{"compound": "La₄Pd₂Sn₅ intermetallic", "space_group": "C2/m, monoclinic", "system": "(1 1 0) surface plane, slab thickness = 12.9 Å", "method": "r2SCAN+SOC", "WF [eV]": 3.87}
{"compound": "gupeiite (Fe₃Si)", "system": "Cu_Si, 12.5% Cu-doped", "method": "DFT (PBEsol)", "lattice parameter along the a axis [Å]": 5.539, "average bond length at the dopant site (8 nearest neighbors) [Å]": 2.433, "change in average atomic volume [%]": 0.560}
{"compound": "yttrium palladium selenide Y₂PdSe", "space_group": "R3̄m, rhombohedral", "system": "Te_Se, substituted fraction x = 1/7", "method": "MS1", "density of states within about 0.4 eV of the Fermi energy [states/eV per atom]": 0.599}
{"compound": "BaHAt", "space_group": "P4/nmm, tetragonal", "system": "neutral Baᵢ, pure-element reservoirs, 24-atom supercell", "method": "rVV10", "remark": "doubtful: it includes the strain energy of another functional's geometry", "ΔE_f [eV]": 4.26}
{"compound": "Hf₄NbC₂N₃", "space_group": "I4mm, tetragonal", "system": "neutral V_C (next to 2 Hf and 4 Nb), 50-atom supercell", "method": "r2SCAN meta-GGA", "average outward displacement of the defect's nearest neighbors [Å]": 0.074, "maximum host-atom displacement Δr_max [Å]": 0.093}
{"compound": "MnRh₂Ga intermetallic", "space_group": "Fm3̄m, cubic", "system": "(1 1 0) surface plane, slab thickness = 8.4 Å", "method": "DFT (PBEsol)", "E_surf [J/m²]": 2.14}
{"compound": "Al3PAs2", "space_group": "Cmc21", "system": "(110) surface, 11.9 Å film", "method": "DFT-LDA", "remark": "doubtful: it includes the strain energy of another functional's geometry", "E_surf [J/m²]": 0.89}
{"compound": "ordered Ge₀.₁₂₅Si₀.₈₇₅", "space_group": "Pmma, orthorhombic", "system": "neutral Ge_Si (site 2 of 5), 32-atom host supercell, Si-rich regime", "method": "DFT-LDA", "remark": "doubtful: it includes the strain energy of another functional's geometry", "ΔE_f [eV]": -0.05}
{"compound": "Ti₂NbAl₅ intermetallic", "space_group": "I4/mmm, tetragonal", "system": "In_Al (next to 8 Al and 4 Nb), substituted fraction x = 1/25", "method": "DFT (PBEsol)", "substitution energy E_sub [eV]": 0.84}
{"compound": "MnPd₁₀ intermetallic", "space_group": "C2/m, monoclinic", "method": "DFT (PBEsol)", "magnetization M [μB/atom]": 0.45}
{"compound": "spinel Ni₂GeO₄", "system": "Zr_Ni, substituted fraction x = 1/8", "method": "HSE06 hybrid DFT", "remark": "doubtful: it includes the strain energy of another functional's geometry", "substitution energy E_sub [eV]": -0.70}
{"compound": "CaMg2Cu2", "space_group": "I4/mmm", "system": "neutral Ca-on-Mg antisite, 25-atom cell", "method": "r2SCAN meta-GGA", "density of states within about 0.4 eV of the Fermi energy [states/eV per atom]": 0.453}
{"compound": "Au₈In intermetallic", "space_group": "I4/mmm, tetragonal", "method": "SOGGA", "density of states within about 0.4 eV of the Fermi energy [states/eV per atom]": 0.316}
{"compound": "ScRhCuAl intermetallic", "space_group": "F4̄3m, cubic", "system": "(1 1 0) surface plane, slab thickness = 13.1 Å", "method": "r2SCAN meta-GGA", "mean nearest-neighbor separation [Å]": 2.614, "height difference between the highest and lowest nuclei in the film [Å]": 11.24, "closest atom–atom distance [Å]": 2.521}
{"compound": "francium yttrium oxide FrYO₂", "space_group": "P6₃/mmc, hexagonal", "system": "(112̄0) surface plane, slab thickness = 7.1 Å", "method": "r2SCAN+D3(BJ)", "E_surf [J/m²]": 0.73}
{"compound": "Ga₂SbBi", "space_group": "P4̄m2, tetragonal", "system": "Ge_Bi, substituted fraction x = 1/8", "method": "HSE06 hybrid DFT", "remark": "doubtful: it includes the strain energy of another functional's geometry", "substitution energy E_sub [eV]": 0.30}
{"compound": "Ti₂CoCu intermetallic", "space_group": "P4mm, tetragonal", "system": "neutral V_Ti (site 3 of 6), pure-element reservoirs, 48-atom supercell", "method": "r2SCAN meta-GGA", "remark": "doubtful", "ΔE_f [eV]": 3.52}
{"compound": "barium tantalum oxide Ba₃Ta₂O₈", "space_group": "R3̄m, rhombohedral", "system": "Zr_Ta, substituted fraction x = 1/4", "method": "r2SCAN+D3(BJ)", "total spin moment m_s of the cell [μB]": 1, "largest on-site spin moment [μB]": 0.228}
{"compound": "tungsten titanium molybdenum sulfide W₂TiMoS₈", "space_group": "Pmm2, orthorhombic", "system": "As_S (next to 2 Mo and 1 W), substituted fraction x = 1/32", "method": "r2SCAN+D3(BJ)", "density of states within about 0.4 eV of the Fermi energy [states/eV per atom]": 0.347}
{"compound": "Co2AgCu", "space_group": "I4/mmm", "system": "neutral Ag vacancy, 36-atom cell", "method": "r2SCAN meta-GGA", "density of states within about 0.4 eV of the Fermi energy [states/eV per atom]": 0.598, "spin polarization near E_F [%]": -54.72, "total spin moment m_s of the cell [μB]": 34.03, "largest on-site spin moment [μB]": 2.042}
{"compound": "ordered Sr₀.₅Ca₀.₅RhGe", "space_group": "P4mm, tetragonal", "system": "Pb_Ge (site 2 of 2), 25% Pb-doped", "method": "HSE06 hybrid DFT", "density of states within about 0.4 eV of the Fermi energy [states/eV per atom]": 0.443}
{"compound": "zinc bismuth manganese oxide ZnBi₂MnO₆", "space_group": "R3, rhombohedral", "system": "neutral Zn_Bi (site 1 of 2), pure-element reservoirs, 30-atom supercell", "method": "DFT (PBEsol)", "ΔE_f [eV]": 1.10}
{"compound": "Hf₄TaC₃N₂", "space_group": "Cm, monoclinic", "method": "HSE06 hybrid DFT", "density of states within about 0.4 eV of the Fermi energy [states/eV per atom]": 0.201}
{"compound": "hafnium platinum selenide Hf₆PtSe₂", "space_group": "P6̄2m, hexagonal", "system": "(101̄0) surface plane, slab thickness = 12.8 Å", "method": "SCAN+rVV10", "remark": "doubtful: it includes the strain energy of another functional's geometry", "E_surf [J/m²]": 1.47}
{"compound": "Hf₃Ir intermetallic", "space_group": "Pm3̄n, cubic", "method": "DFT (PBEsol)", "average volume per atom [Å³ per atom]": 18.6}
{"compound": "half-Heusler ScNiSb", "system": "(1 1 0) surface plane, slab thickness = 10.7 Å", "method": "r2SCAN meta-GGA", "electron affinity [eV]": 3.83}
{"compound": "ZrAg₄ intermetallic", "system": "(001) thin film, slab thickness ca. 14 Å, Miller indices {110} in the underlying cubic lattice, Cd substitution at the outermost Ag positions", "method": "HSE12+SOC", "WF [eV]": 3.88}
{"compound": "PdCuZnAl intermetallic", "space_group": "P4mm, tetragonal", "system": "(1 1 0) surface plane, slab thickness = 6.4 Å", "method": "DFT (PBEsol)", "E_surf [J/m²]": 1.35}
{"compound": "gamma-LiFeO₂", "system": "(0 0 1) surface plane, slab thickness = 6.1 Å", "method": "r2SCAN meta-GGA", "magnetization M [μB/atom]": 1.22}
{"compound": "NbPtPd4", "space_group": "Cmmm", "method": "DFT (PBEsol)", "incompressibility [GPa]": 223}
{"compound": "lanthanum tantalum oxide La₆TaO₁₂", "space_group": "R3̄, rhombohedral", "method": "HSEsol", "density of states within about 0.4 eV of the Fermi energy [states/eV per atom]": 0.717}
{"compound": "SrInGeH", "space_group": "P3m1, trigonal", "system": "neutral V_Sr, 36-atom supercell", "method": "HISS", "remark": "doubtful", "total spin moment m_s of the cell [μB]": 2}